Computed values

- hcp Ru (10-12)[1-210] symmetric tilt grain boundary containing Ag, solute on the Ru site 1.9 Å away from the interface plane, boundary area of 0.69 nm² per solute atom: DFT (r2SCAN) (remark: this method missed its lab check) segregation energy from a substitutional site in bulk Ru (negative if bound) -0.18 eV